Crystal  Symmetry  System  Theory  E_vac − EF [eV]
monoclinic Y2PtGe  #11  (20-1) face  GGA-PBEsol  3.35
Y3Pt2Ga9  Immm  (112) surface  r²SCAN  3.84
NdPt2AlSi  P4/nmm  (103) surface  r²SCAN  3.98
Heusler Au2ZrIn  -  (111) face  r²SCAN  4.65
orthorhombic ordered Mg0.5Zn0.5  #51  (111) face  r²SCAN  3.88
HfZr2Ge2  P4/mbm  (111) surface  r2SCAN+rVV10  4.16
orthorhombic SrRhPb  #62  (210) face  r²SCAN  3.26
rhombohedral Sc4SbS3  #166  (01-18) face  r2SCAN+rVV10  3.15
trigonal Sc6O  #162  (11-20) face  GGA-PBEsol  3.49
orthorhombic LaPm2Si4  #71  (100) face  r²SCAN  3.27
monoclinic Al2Ti7O15  #12  (001) face  r²SCAN  3.62
CsCl-type ScPt  -  (221) face  r2SCAN+rVV10  3.46
cubic scandium dodecaboride  -  (331) face  GGA-PBEsol  4.33
La2MgRu2  C2/c  (11-1) surface  r²SCAN  2.76
TiReB  P-62m  (10-10) surface  r²SCAN  4.06
orthorhombic HfTa2Si6  #21  (130) face  r²SCAN  4.14